Calculated properties

When the monoclinic Ga2Ni4La3 (0 1 0) surface in C2/m, monoclinic (4.2 Å thick film) is calculated with HSE06 (remark: doubtful: it includes the strain energy of another functional's geometry), the γ_surf is 1.12 J/m2. When the (11-20) surface of Y3ScC2Se2 in P3m1 (3.7 Å film) is calculated with r²SCAN, the γ_surf is 1.02 J/m2. We ran r²SCAN on the orthorhombic K2CsBr3 (0 1 0) surface in Immm, orthorhombic (10.3 Å thick film) and found that its γ_surf is 0.10 J/m2. When the monoclinic Y3Se2S2 (0 0 1) surface in C2/m, monoclinic (6.8 Å thick film) is calculated with WC (remark: doubtful: it includes the strain energy of another functional's geometry), the γ_surf is 0.54 J/m2. We ran BEEF-vdW on the tetragonal VZn2AcN4 (1 0 0) surface in I-42m, tetragonal (5.3 Å thick film) (remark: doubtful: it includes the strain energy of another functional's geometry) and found that its γ_surf is 1.10 J/m2. When the orthorhombic HfIn2O5 (0 0 1) surface in Cmcm, orthorhombic (10.7 Å thick film) is calculated with MACE-MPA-0+D3(BJ) (machine-learned potential), the γ_surf is 1.25 J/m2. When the tetragonal Ru2LaP2 (1 0 1) surface in I4/mmm, tetragonal (11.3 Å thick film) is calculated with GGA-PBEsol, the γ_surf is 1.76 J/m2. When the orthorhombic NiTiGeSi (1 0 0) surface in Pmn21, orthorhombic (5.8 Å thick film) is calculated with r²SCAN, the γ_surf is 1.29 J/m2. We ran MS-PBEl on the tetragonal Sn2Rh2Sr (1 0 1) surface in I4/mmm, tetragonal (4.1 Å thick film) (remark: doubtful: it includes the strain energy of another functional's geometry) and found that its γ_surf is 1.09 J/m2. We ran PET-OMAD-S (machine-learned potential) on the rhombohedral BiSn3LiTe5 (11-20) surface in R3m, rhombohedral (6.6 Å thick film) and found that its γ_surf is 0.48 J/m2. We ran HSE06 on the TlSe-type In0.5Ga0.5Te (1 0 0) surface in I4/mcm, tetragonal (8.3 Å thick film) (remark: doubtful: it includes the strain energy of another functional's geometry) and found that its γ_surf is 0.12 J/m2. We ran MACE-MPA-0 (machine-learned potential) on the orthorhombic GaPdMg (1 0 0) surface in Pnma, orthorhombic (11.6 Å thick film) and found that its γ_surf is 0.92 J/m2. When the (110) surface of NbCoGe in F-43m (18.0 Å film) is calculated with GGA-PBEsol, the γ_surf is 2.73 J/m2. When the tetragonal Nb2ScSi2 (1 0 0) surface in P4/mbm, tetragonal (13.7 Å thick film) is calculated with HISS (remark: doubtful: it includes the strain energy of another functional's geometry), the γ_surf is 2.90 J/m2. When the cubic PdMoHf2 (1 1 0) surface in Fm-3m, cubic (6.9 Å thick film) is calculated with LDA (remark: doubtful: it includes the strain energy of another functional's geometry), the γ_surf is 2.39 J/m2. We ran SevenNet-0 (machine-learned potential) on the (10-11) surface of CuAl4 in R-3m (4.9 Å film) and found that its γ_surf is 0.81 J/m2. When the orthorhombic Pt2Nb (1 1 0) surface in Immm, orthorhombic (11.4 Å thick film) is calculated with HSE06 (remark: doubtful: it includes the strain energy of another functional's geometry), the γ_surf is 2.11 J/m2. We ran vdW-DF-cx on the monoclinic W2Ta (0 0 1) surface in C2/m, monoclinic (18.2 Å thick film) (remark: doubtful: it includes the strain energy of another functional's geometry) and found that its γ_surf is 3.99 J/m2. When the trigonal HgAs2 (11-20) surface in P-3m1, trigonal (9.2 Å thick film) is calculated with GGA-PBEsol, the γ_surf is 0.32 J/m2. We ran TM on the tetragonal Sn4CdSe5 (1 0 0) surface in I4/m, tetragonal (9.3 Å thick film) (remark: doubtful: it includes the strain energy of another functional's geometry) and found that its γ_surf is 0.37 J/m2. We ran HSE06 on the (0001) surface of PtCu3 in P63/mmc (10.6 Å film) (remark: doubtful: it includes the strain energy of another functional's geometry) and found that its γ_surf is 1.41 J/m2. When the monoclinic CuNiPdLa2 (0 1 0) surface in P21/m, monoclinic (4.1 Å thick film) is calculated with HSEsol (remark: doubtful: it includes the strain energy of another functional's geometry), the γ_surf is 1.09 J/m2. When the trigonal ordered Mg0.25Cd0.25Zn0.5Te (11-20) surface in P3m1, trigonal (8.8 Å thick film) is calculated with r²SCAN, the γ_surf is 0.25 J/m2. When the monoclinic IrTe5 (0 1 0) surface in C2/m, monoclinic (10.2 Å thick film) is calculated with PET-OMat-S (machine-learned potential), the γ_surf is 0.46 J/m2.